hybrid DFT (HSE06) gives F substituting for O in YCu3O4 (Pm-3n) (1 in 16) a ΔE<sub>sub</sub> of -1.14 eV.